Calculated properties

Compound & Symmetry & Case & Method & Remark & Result \\
\hline
BaNi3Si & P4/nmm & - & DFT-HSE06 & - & formation enthalpy -0.15 eV atom⁻¹ \\
RbKHgSb & F-43m & - & DFT-PBEsol & - & volume 32.4 Å3/atom \\
FeNiTe & P-3m1 & - & rev-vdW-DF2 & - & total magnetic moment per atom 0.85 μB per atom \\
USbAsO₆ & - & 2D sheet, +1% in-plane biaxial strain & HISS & doubtful & VBM depth below vacuum 7.36 eV \\
Ti₅WMn₄ & P4/mmm, #123 & P = 16 GPa & LDA (VWN) & - & calculated bandgap energy 0.00 eV \\
Sc₂Ge₂S₇ & C2/m, #12 & - & HLE16 & - & hole effective mass (harmonic mean over directions) 1.007 mₑ \\
Sc₃C₂Ge & P6₃/mmc, #194 & biaxial ε∥ = -2.25%, (112̄0) plane & DFT-r2SCAN & - & volume 15.2 Å3/atom \\
C18H16Cl2N4O2Te2 & P-1 & - & r2SCAN+rVV10 & - & calculated minimum direct energy gap 1.625 eV \\